Task: estimate the DFT (r2SCAN) result for the 237Np Mössbauer spectrum of K4ScNp3O12 (space group C2/m, No. 12).
Answer: average isomer shift relative to NpAl2 -54 mm/s

Task: estimate the r2SCAN+rVV10 result for the 237Np Mössbauer spectrum of Rb2AgNp3S8 (space group P1, No. 1).
Answer: average isomer shift relative to NpAl2 -8 mm/s

Task: estimate the DFT (r2SCAN) result for the 237Np Mössbauer spectrum of K2HgNp3O12 (space group C2/m, No. 12).
Answer: average isomer shift relative to NpAl2 -73 mm/s

Task: estimate the DFT (r2SCAN) result for the 237Np Mössbauer spectrum of neptunium pentoxide (space group P2/c, No. 13).
Answer: average isomer shift relative to NpAl2 -28 mm/s

Task: estimate the DFT (r2SCAN) result for the 237Np Mössbauer spectrum of Tl2MgNp3O12 (space group P-1, No. 2).
Answer: average isomer shift relative to NpAl2 -72 mm/s

Task: estimate the DFT (r2SCAN) result for the 237Np Mössbauer spectrum of Rb2ZnNp3O12 (space group C2/m, No. 12).
Answer: average isomer shift relative to NpAl2 -74 mm/s

Q: What does DFT (r2SCAN) give for the 237Np Mössbauer spectrum of Cs2Np2(PO4)F7 (space group P21/c, No. 14)?
A: The average isomer shift relative to NpAl2 is -5 mm/s.

Q: What does DFT (r2SCAN) give for the 237Np Mössbauer spectrum of YNp5P6 (space group C2/m)?
A: The average isomer shift relative to NpAl2 is 13 mm/s.

Q: What does DFT (r2SCAN) give for the 237Np Mössbauer spectrum of NpPS4 (space group I41/acd, No. 142)?
A: The average isomer shift relative to NpAl2 is 30 mm/s.

Q: What does DFT (r2SCAN) give for the 237Np Mössbauer spectrum of Np3Rh4P4 (space group Immm, No. 71)?
A: The average isomer shift relative to NpAl2 is 7 mm/s.

Q: What does DFT (r2SCAN) give for the 237Np Mössbauer spectrum of TlNp6O18 (space group P1, No. 1)?
A: The average isomer shift relative to NpAl2 is -52 mm/s.

Task: estimate the DFT (r2SCAN) result for the 237Np Mössbauer spectrum of Tl2PbNp3O12 (space group C2/m).
Answer: average isomer shift relative to NpAl2 -73 mm/s

Q: What does DFT (r2SCAN) give for the 237Np Mössbauer spectrum of Rb2YNp3O12 (space group P-1, No. 2)?
A: The average isomer shift relative to NpAl2 is -67 mm/s.

Q: What does DFT (r2SCAN) give for the 237Np Mössbauer spectrum of Fr4Np3Si4O17 (space group C2/m, No. 12)?
A: The average isomer shift relative to NpAl2 is -27 mm/s.

Q: What does DFT (r2SCAN) give for the 237Np Mössbauer spectrum of Np3(SH)S5 (space group Cmc21, No. 36)?
A: The average isomer shift relative to NpAl2 is 8 mm/s.

Task: estimate the r2SCAN+rVV10 result for the 237Np Mössbauer spectrum of Rb3Np3SnSe8 (space group P2/m, No. 10).
Answer: average isomer shift relative to NpAl2 14 mm/s